First-principles data

| crystal | space group | functional | result |
|---|---|---|---|
| HgC<sub>4</sub>N<sub>3</sub>H<sub>5</sub>Cl<sub>2</sub> | No. 11 | r2SCAN+rVV10 | shortest N–H bond length 1.01 Å; shortest C–H bond length 1.08 Å; shortest C–N bond length 1.33 Å; shortest H–Cl bond length 2.24 Å; shortest Hg–Cl bond length 2.50 Å |
| Ca3Zn2Si4 | C2/m | DFT (r2SCAN) | resistivity–mean free path product along the worst axis 130 ×10⁻¹⁶ Ω m² |
| KHSO<sub>5</sub>·H<sub>2</sub>O | No. 15 | r2SCAN+rVV10 | 2p orbital population per O atom (occupied states) 4.7; occupied O 2p band center relative to the valence band maximum -2.86 eV |
| SrLa<sub>2</sub>Pt | No. 160 | DFT (r2SCAN) | ΔH<sub>f</sub> -0.63 eV per atom |